Calculated properties

At the PBEsol ΔSCF on r²SCAN+rVV10 geometries level, a Y atom (bonded to 15 C, and to O of the surface) of intact adsorbed YCp3 on α-cristobalite SiO2(101) with 4.9 single silanols per nm² (coverage 0.61 per nm²) (remark: its lab check passed, but had no case like this; its calibration, in a metal, may not carry over; less sure for a transition metal in a compound) shows an Y 3d5/2 core-level binding energy (CLBE, from the surface's pre-adsorption vacuum level, aligned to one measured peak) of 161.96 eV.
According to r2SCAN meta-GGA, an In atom (bonded to 5 O; 2.56 Å from the defect) at interstitial H (charge +1; as a hydroxyl; nearest metals In at 2.6 Å, In at 2.6 Å, In at 3.0 Å, Ga at 3.0 Å and Zn at 3.3 Å) in a-InGaZnO4 at a low density of 4.75 g/cm³ (remark: such values missed their lab check, which had only other elements; a learned potential made the glass; the sign means little, as η is near 1) has a C_Q(¹¹⁵In) of 233 MHz and an electric-field-gradient (EFG) asymmetry η of 0.96.
According to HSE06-D3(BJ)//r²SCAN+rVV10, the reaction Hf* + 2 BCl3(g) → [2 B in Hf's place, with 2 Cl adsorbed]* + HfCl4(g) at a top Hf atom (originally bonded to 6 O) on bare monoclinic HfO2(-111) (1.31 nm² cell) (remark: not checked against measurements) has a conversion reaction energy of -4.79 eV.
At the optB88-vdW on rev-vdW-DF2 geometries level, an ordered monolayer of the thiol C18H38S (R-SH → RS* + ½ H2, R = octadecyl) on Mo(110) (clean surface) (remark: this kind of calculation missed its lab check) shows a packing density with the lowest energy per molecule among 3.58, 4.09 and 4.77 of 3.58 molecules/nm².
According to transition-state theory on optB88-vdW//r²SCAN+rVV10, the reaction Ru(cymene)(chd) → C16H21Ru* + H* (by C-H scission; Ru(cymene)(chd) = (1,3-cyclohexadiene)(p-cymene)ruthenium) at a full inhibitor layer of acetic acid (bound by AcOH → C2H3O2* + ½ H2; 7.6 per nm²) on bare (0001) face of ruthenium (cell footprint 1.57 nm², gas pressure set to 10 Pa) (remark: not checked against measurements; from a constrained structure, not a true saddle; the inhibitors move aside, over an unknown barrier; with estimated vibrations) has a base-10 logarithm of the unimolecular rate constant from the adsorbed state in s⁻¹ at 250 °C of -32.2.